Formula  Case  Theory  Remark  Result
Si-N hydrolysis in SiF$_{3}$-N(SiH$_{3}$)$_{2}$ (SiN cluster model, aqueous, F⁻-assisted)  with 3 extra explicit water molecules and 1 M etchant, via an associative route  PBE0-D3(BJ)/SMD//B3LYP-D4  this method missed its lab check; in ωB97M-V/SMD it lies below a neighboring minimum, so is no barrier from that side  ΔG(separated reactants → TS3) at 25 °C with 2 H transfers in TS3 20.9 kJ mol⁻¹; ΔG‡ of TS5 measured from the separated reactants (H-transfer step, 25 °C) 9.0 kJ mol⁻¹; ΔG(isolated reactants → TS6) at 25 °C with the Si-N bond breaking in TS6 7.0 kJ mol⁻¹
the aqueous cleavage of the Si-N bond of Si(NH2)2-NH in the ring Si(NH2)2NH(SiH2NH) (a cluster model of silicon nitride) by water  3 further explicit waters, in pure water, associative path  ωB97M-V/SMD//B3LYP-D4  this method missed its lab check; in ωB97M-V/SMD it lies below a neighboring minimum, so is no barrier from that side  ΔG(TS3, Si–N cleavage + H transfer) vs. separated reactants at 25 °C -18.5 kJ mol⁻¹
cleavage of the Si–H bond in SiH(SiH$_{3}$)$_{2}$-H (Si cluster model) by aqueous OH⁻  with 3 extra explicit water molecules and 1 M etchant, via an associative route  r2SCAN-D4/SMD//B3LYP-D4  this method missed its lab check; in ωB97M-V/SMD it lies below a neighboring minimum, so is no barrier from that side  Gibbs energy ΔG of transition state 3 (hydrogen transfer step) with respect to infinitely separated reactants at 25 °C 44.1 kJ mol⁻¹
reaction of H$_{3}$PO$_{4}$ with Ge(OH)$_{3}$–OSiH$_{3}$ (model compound for oxidized SiGe) that cleaves the Ge–O linkage in aqueous solution  with 3 extra explicit water molecules and 1 M etchant, via an associative route  ωB97M-V/SMD//B3LYP-D4  this method missed its lab check; in ωB97M-V/SMD it lies below a neighboring minimum, so is no barrier from that side  ΔG‡ for Ge-O bond cleavage via TS3 measured from the separated reactants at 25 °C 35.6 kJ mol⁻¹
reaction of H$_{3}$O⁺(aq) with the low-k SiOCH model cluster Si(CH$_{3}$)$_{2}$(OH)-CH$_{3}$ that hydrolyzes the Si–C bond  1 M etchant, +3 explicit H2O, dissociative route  ωB97M-V/SMD//B3LYP-D4  this method missed its lab check; no saddle was found, so a constrained structure stands in for it; probably too high, as the hydronium must stay beside the bond  Gibbs free energy change from the separate reactants to transition state 3 (forming the Si–O bond and transferring H) at 25 °C 124.9 kJ mol⁻¹
In-Sb bond breaking by HCl(aq) in InSb modeled as an InCl$_{2}$(H$_{2}$O)-SbH$_{2}$ cluster  3 extra explicit H2O, [preassociated etchant] = 1 M, via initial coordination of the entering group to the metal  ωB97M-V/SMD//B3LYP-D4  this method missed its lab check; in ωB97M-V/SMD it lies below a neighboring minimum, so is no barrier from that side; includes the metal's uptake of water; the metal may hold too few waters  ΔG‡ for In-Sb bond cleavage via TS3 measured from the separated reactants at 25 °C 9.5 kJ mol⁻¹
the aqueous cleavage of the Si-O bond of Si(OH)3-OSi(OH)3 (a cluster model of SiO2) by acid hydrolysis with H3O⁺  4 further explicit waters, etchant at 1 mol/L, associative path  LC-ωPBE-D3(BJ)/SMD//B3LYP-D4  this method missed its lab check; in ωB97M-V/SMD it lies below a neighboring minimum, so is no barrier from that side; a structure keeps a stray imaginary mode; probably too high, as the hydronium must stay beside the bond  Gibbs energy ΔG of transition state 3 (hydrogen transfer step) with respect to infinitely separated reactants at 25 °C 73.3 kJ mol⁻¹
aqueous reaction of the HF$_{2}$⁻ ion with Zr(OH)$_{3}$-NHZr(OH)$_{3}$ (a model cluster for the oxidised surface of zirconium nitride) that breaks the Zr–N bond  extra explicit waters: 3, etchant: 1 M, path: new group binds to the metal first  ωB97M-V/C-PCM//B3LYP-D4  this method missed its lab check; no saddle was found, so a constrained structure stands in for it; includes the metal's uptake of water; the metal may hold too few waters; forms with a further bridge, which can be much lower, were left out  ΔG‡ for Zr-N bond cleavage via TS3 measured from the separated reactants at 25 °C -194.0 kJ mol⁻¹
Si–N bond rupture upon NH$_{3}$ attack on the silicon nitride model compound Si(NH$_{2}$)$_{2}$(OH)-NHSiH$_{3}$ in aqueous media  with 3 extra explicit water molecules and 1 M etchant, via an associative route  PBE0-D3(BJ)/SMD//B3LYP-D4  this method missed its lab check; in ωB97M-V/SMD it lies below a neighboring minimum, so is no barrier from that side  Gibbs energy ΔG of transition state 3 (hydrogen transfer step) with respect to infinitely separated reactants at 25 °C 77.6 kJ mol⁻¹
the aqueous cleavage of the Sb-O bond of Sb(OH)2-OSb(OH)2 (a cluster model of the native oxide of a III-V compound of Sb) by HF  3 further explicit waters, etchant at 1 mol/L, associative path  r2SCAN-D4/SMD//B3LYP-D4  this method missed its lab check; no saddle was found, so a constrained structure stands in for it  ΔG‡ for Sb-O bond cleavage via TS3 measured from the separated reactants at 25 °C 1.3 kJ mol⁻¹
Si–N bond cleavage by aqueous OH⁻ in the silicon nitride cluster model Si(OH)$_{3}$-NH$_{2}$  with 4 extra explicit water molecules and 1 M etchant, via an associative route  ωB97M-V/SMD//B3LYP-D4  this method missed its lab check; in ωB97M-V/SMD it lies below a neighboring minimum, so is no barrier from that side  Gibbs energy ΔG of transition state 3 (hydrogen transfer step) with respect to infinitely separated reactants at 25 °C -1.5 kJ mol⁻¹
the aqueous cleavage of the Ge-O bond of GeCl2(OH)-OGeH3 (a cluster model of GeO2) by HF with H3O⁺  3 further explicit waters, etchant at 1 mol/L, its parts already together, associative path  r2SCAN-D4/SMD//B3LYP-D4  this method missed its lab check; no saddle was found, so a constrained structure stands in for it  ΔG‡ for Ge-O bond cleavage via TS3 measured from the separated reactants at 25 °C 28.7 kJ mol⁻¹
the aqueous cleavage of the Si-O bond of Si(OH)3-OH by HF with HCl  3 further explicit waters, etchant at 1 mol/L, its parts already together, associative path  PBE0-D3(BJ)/SMD//B3LYP-D4  this method missed its lab check  ΔG‡ for Si-O bond cleavage via TS3 measured from the separated reactants at 25 °C 20.2 kJ mol⁻¹; Gibbs free energy of the product complex relative to the separated reactants at 25 °C -15.3 kJ mol⁻¹
the aqueous cleavage of the Si-N bond of Si(NH2)2(OH)-NHSiH3 (a cluster model of silicon nitride) by water (helped by NH4⁺)  3 further explicit waters, etchant at 1 mol/L, associative path  ωB97M-V/SMD//B3LYP-D4  this method missed its lab check; in ωB97M-V/SMD it lies below a neighboring minimum, so is no barrier from that side  Gibbs energy ΔG of transition state 3 (hydrogen transfer step) with respect to infinitely separated reactants at 25 °C 3.0 kJ mol⁻¹
aqueous Si etch reaction in which HF aided by acetic acid cleaves the Si-Si bond of the model cluster Si(SiH$_{3}$)F$_{2}$-SiH$_{3}$  associative route in 1 M pre-associated etchant with 3 extra explicit solvent waters  ωB97M-V/C-PCM//B3LYP-D4  this method missed its lab check; in ωB97M-V/SMD it lies below a neighboring minimum, so is no barrier from that side  ΔG(separated reactants → TS3) at 25 °C with 2 H transfers in TS3 80.8 kJ mol⁻¹
breaking of the Si–N bond by an aqueous OH⁻ ion in a Si(OSiH$_{3}$)$_{2}$(OH)-NHSiH$_{3}$ cluster representing silicon oxynitride  with 3 extra explicit water molecules and 1 M etchant, via an associative route  ωB97M-V/SMD//B3LYP-D4  this method missed its lab check; in ωB97M-V/SMD it lies below a neighboring minimum, so is no barrier from that side  ΔG(TS3, Si–N cleavage + H transfer) vs. separated reactants at 25 °C 23.8 kJ mol⁻¹
aqueous cleavage of the Si-O bond of Si(OH)2-O in the ring Si(OH)2O(SiH2O)2 (a cluster model of strained SiO2) by HF with H3O⁺  associative route in 1 M pre-associated etchant with 3 extra explicit solvent waters  LC-ωPBE-D3(BJ)/SMD//B3LYP-D4  this method missed its lab check; in ωB97M-V/SMD it lies below a neighboring minimum, so is no barrier from that side  ΔG‡ for Si-O bond cleavage via TS3 measured from the separated reactants at 25 °C 48.2 kJ mol⁻¹
aqueous Si–O hydrolysis (cluster: Si(OSiH$_{3}$)$_{2}$Cl-OSiH$_{3}$, model for: SiO$_{2}$, reagent: H2O, assisting species: H$_{3}$PO$_{4}$)  with 3 extra explicit water molecules and 1 M etchant, via an associative route  PBE0-D3(BJ)/SMD//B3LYP-D4  this method missed its lab check; in ωB97M-V/SMD it lies below a neighboring minimum, so is no barrier from that side  ΔG(separated reactants → TS3) at 25 °C with 2 H transfers in TS3 57.8 kJ mol⁻¹; Gibbs free energy of the fourth transition state (Si-O bond cleavage) relative to the separated reactants at 25 °C 59.9 kJ mol⁻¹
Si-O bond breaking by acid hydrolysis (H$_{3}$O⁺, aqueous) in the Si(OSiH$_{3}$)F$_{2}$-OSiH$_{3}$ cluster model of SiO$_{2}$  with 3 extra explicit water molecules and 1 M etchant, via an associative route  DLPNO-CCSD(T)/CBS//B3LYP-D4 plus ωB97M-V/SMD solvation  this method missed its lab check; probably too high, as the hydronium must stay beside the bond  Gibbs energy ΔG of transition state 3 (hydrogen transfer step) with respect to infinitely separated reactants at 25 °C 87.7 kJ mol⁻¹; G$_{rel}$ of the 4th intermediate (adduct, 25 °C, separated reactants as reference) 86.4 kJ mol⁻¹; G(fifth intermediate, adduct) − G(separated reactants) at 25 °C 83.7 kJ mol⁻¹; Gibbs free energy of the fourth transition state (Si-O bond cleavage) relative to the separated reactants at 25 °C 90.6 kJ mol⁻¹; Gibbs free energy of the product complex relative to the separated reactants at 25 °C 60.3 kJ mol⁻¹
Ga-As bond breaking by HBr(aq) in GaAs modeled as a Ga(OH)$_{2}$(H$_{2}$O)-AsH$_{2}$ cluster  3 extra explicit H2O, [preassociated etchant] = 1 M, via initial coordination of the entering group to the metal  ωB97M-V/C-PCM//B3LYP-D4  this method missed its lab check; in ωB97M-V/SMD it lies below a neighboring minimum, so is no barrier from that side; includes the metal's uptake of water; the metal may hold too few waters  ΔG‡ for Ga-As bond cleavage via TS3 measured from the separated reactants at 25 °C -14.1 kJ mol⁻¹
attack of aqueous F⁻ that breaks the Si–Si bond of the SiGe cluster model Si(GeH$_{3}$)$_{2}$(OH)-SiH$_{3}$  with 3 extra explicit water molecules and 1 M etchant, via an associative route  ωB97M-V/SMD//B3LYP-D4  this method missed its lab check; in ωB97M-V/SMD it lies below a neighboring minimum, so is no barrier from that side  Gibbs energy ΔG of transition state 3 (hydrogen transfer step) with respect to infinitely separated reactants at 25 °C 50.4 kJ mol⁻¹
rupture of the Si–N bond of Si(OH)$_{3}$-NH$_{2}$ (a molecular model of silicon nitride) by the OH⁻ anion together with the N(CH$_{3}$)$_{4}$⁺ cation in water  associative route in 1 M pre-associated etchant with 3 extra explicit solvent waters  ωB97M-V/C-PCM//B3LYP-D4  this method missed its lab check; in ωB97M-V/SMD it lies below a neighboring minimum, so is no barrier from that side  Gibbs energy ΔG of transition state 3 (hydrogen transfer step) with respect to infinitely separated reactants at 25 °C -1.2 kJ mol⁻¹; Gibbs free energy of the fourth transition state (Si-N bond cleavage) relative to the separated reactants at 25 °C -13.7 kJ mol⁻¹
splitting of the silicon–hydrogen bond of SiH(GeH$_{3}$)F–H (a cluster mimicking SiGe) by the OH⁻ anion in water  with 3 extra explicit water molecules and 1 M etchant, via an associative route  LC-ωPBE-D3(BJ)/SMD//B3LYP-D4  this method missed its lab check; in ωB97M-V/SMD it lies below a neighboring minimum, so is no barrier from that side  Gibbs energy ΔG of transition state 3 (hydrogen transfer step) with respect to infinitely separated reactants at 25 °C 14.1 kJ mol⁻¹
aqueous cleavage of the Si-Si bond of SiH3-SiH3 (a cluster model of silicon) by F⁻  with 3 extra explicit water molecules and 1 M etchant, via an associative route  DLPNO-CCSD(T)/CBS//B3LYP-D4 plus ωB97M-V/SMD solvation  this method missed its lab check; no saddle was found, so a constrained structure stands in for it  ΔG(TS3, Si–O formation) vs. separated reactants at 25 °C 92.2 kJ mol⁻¹
the aqueous cleavage of the Si-N bond of Si(OH)2-NH in the ring Si(OH)2NH(SiH2NH)2 (a cluster model of silicon nitride) by HF with H3O⁺  3 further explicit waters, etchant at 1 mol/L, its parts already together, associative path  ωB97M-V/SMD//B3LYP-D4  this method missed its lab check; no saddle was found, so a constrained structure stands in for it  ΔG‡ for Si-N bond cleavage via TS3 measured from the separated reactants at 25 °C -23.7 kJ mol⁻¹
reaction of H$_{3}$O⁺(aq) with the low-k SiOCH model cluster Si(OSiH$_{3}$)$_{2}$(OH)-CH$_{3}$ that hydrolyzes the Si–C bond  1 M etchant, +3 explicit H2O, dissociative route  r2SCAN-D4/SMD//B3LYP-D4  this method missed its lab check; no saddle was found, so a constrained structure stands in for it; in ωB97M-V/SMD it lies below a neighboring minimum, so is no barrier from that side; probably too high, as the hydronium must stay beside the bond  Gibbs energy of the third transition state relative to the separated reactants (Si-O forms, Si-C breaks and H transfer, 25 °C) 173.5 kJ/mol
rupture of the Si–N linkage of Si(NH$_{2}$)F$_{2}$–NH$_{2}$ (a molecular model of silicon nitride) on reaction with the F⁻ ion in water  with 3 extra explicit water molecules and 1 M etchant, via an associative route  ωB97M-V/C-PCM//B3LYP-D4  this method missed its lab check; in ωB97M-V/SMD it lies below a neighboring minimum, so is no barrier from that side  ΔG(separated reactants → TS3) at 25 °C with 2 H transfers in TS3 22.6 kJ mol⁻¹
the aqueous cleavage of the Ge-O bond of GeH(GeH3)2-OH (a cluster model of germanium) by HF2⁻  3 further explicit waters, etchant at 1 mol/L, associative path  LC-ωPBE-D3(BJ)/SMD//B3LYP-D4  this method missed its lab check; no saddle was found, so a constrained structure stands in for it  ΔG‡ for Ge-O bond cleavage via TS3 measured from the separated reactants at 25 °C 29.2 kJ mol⁻¹
aqueous reaction Zr(OH)$_{3}$-OSi(OH)$_{3}$ + HCl (Zr–O cleavage, Zr silicate cluster model)  3 extra explicit H2O, [preassociated etchant] = 1 M, via initial coordination of the entering group to the metal  r2SCAN-D4/SMD//B3LYP-D4  this method missed its lab check; the vibrations don't confirm a saddle; includes the metal's uptake of water; the metal may hold too few waters; forms with a further bridge, which can be much lower, were left out  ΔG‡ for Zr-O bond cleavage via TS3 measured from the separated reactants at 25 °C -9.3 kJ mol⁻¹
the aqueous cleavage of the Y-O bond of Y(OH)2(H2O)-OSi(OH)3 (a cluster model of a silicate of Y) by F⁻  3 further explicit waters, etchant at 1 mol/L, a path on which the metal first binds the new group  ωB97M-V/C-PCM//B3LYP-D4  this method missed its lab check; in ωB97M-V/SMD it lies below a neighboring minimum, so is no barrier from that side; the vibrations don't confirm a saddle; includes the metal's uptake of water; the metal may hold too few waters; forms with a further bridge, which can be much lower, were left out  ΔG‡ for Y-O bond cleavage via TS3 measured from the separated reactants at 25 °C -71.0 kJ mol⁻¹
the aqueous cleavage of the Si-Ge bond of Si(GeH3)F2-GeH3 (a cluster model of SiGe) by water  3 further explicit waters, in pure water, associative path  PBE0-D3(BJ)/SMD//B3LYP-D4  this method missed its lab check; in ωB97M-V/SMD it lies below a neighboring minimum, so is no barrier from that side  ΔG(separated reactants → TS3) at 25 °C with 2 H transfers in TS3 35.9 kJ mol⁻¹
the aqueous cleavage of the Si-N bond of SiF3-NHSiH3 (a cluster model of silicon nitride) by water (helped by HF)  3 further explicit waters, etchant at 1 mol/L, associative path  ωB97M-V/SMD//B3LYP-D4  this method missed its lab check; no saddle was found, so a constrained structure stands in for it  ΔG‡ for Si-N bond cleavage via TS3 measured from the separated reactants at 25 °C 3.9 kJ mol⁻¹